DFT results

## anatase titanium dioxide, Bi substituting for Ti, charge 0, spin 1/2, about D2d symmetry, nucleus: Ti with 6 O at 1.89 to 2.04 Å, 3.85 Å from the atom with the most spin, mean of 4 alike
DFT-HSE06 results
remark: this charge is never the stable one
d-orbital spin population in the atom's PAW sphere: 0.019 electrons